DFT results

According to r2SCAN+rVV10, the band of the rock of CH3 bonded to N (mixed with the antisymmetric N-C stretch of CH3 bonded to N; bend of OH bonded to Si; the 2nd highest in wavenumber of 3 such; 10 modes per cell) at the reacting site after the step O-SiMe3* + Sn(NMe2)4 → O-Sn(NMe2)3* + SiMe3(NMe2) (earlier: SiMe3(NMe2) binds at O-H and loses NMe2 as HNMe2) on hydroxylated (101) face of α-cristobalite SiO2 with 4.9 OH nm⁻² present as single silanols (simulation cell of 1.6 nm²) (remark: such values missed their lab check in r2SCAN+rVV10; the product may have lower forms) has a harmonic wavenumber of the band's lowest mode of 1072 cm-1, a harmonic wavenumber of the band's highest mode of 1166 cm-1, a harmonic wavenumber (as seen by a field normal to the surface) of 1106 cm-1 and a harmonic wavenumber (as seen by a field parallel to the surface) of 1129 cm-1.